DFT results

a-InGaZnO4 (low density, 5.53 g/cc), O atom (bonded to 2 In and 2 Zn; 2.70 Å from the defect) at an O vacancy (charge +2; the missing O was bonded to 2 Ga and 3 Zn; nearest metals Zn at 2.1 Å, Ga at 2.2 Å, Zn at 2.4 Å, Zn at 2.4 Å and Ga at 2.8 Å) by r²SCAN (remark: not checked against measurements; a learned potential made the glass; includes a lasting rearrangement of the glass; without the cell's charged background, about 0.2 eV higher per unit of positive charge; with the core hole its sign may differ) => initial-state O 1s binding-energy shift (relative to its element's mean in the defect-free film) 0.42 eV, initial-state O 1s binding-energy shift (relative to the same atom without the defect) 0.24 eV
amorphous In-Ga-Zn oxide (In:Ga:Zn = 3:1:1), O atom (bonded to 2 In and 2 Ga; 3.05 Å from the defect) at an O vacancy (charge 0; the missing O was bonded to 1 In and 2 Ga; nearest metals Ga at 1.6 Å, In at 1.7 Å, Ga at 2.4 Å, Zn at 2.6 Å and In at 3.4 Å) by r²SCAN (remark: not checked against measurements; a learned potential made the glass; with the core hole its sign may differ) => initial-state O 1s binding-energy shift (relative to its element's mean in the defect-free film) 0.33 eV, initial-state O 1s binding-energy shift (relative to the same atom without the defect) -0.23 eV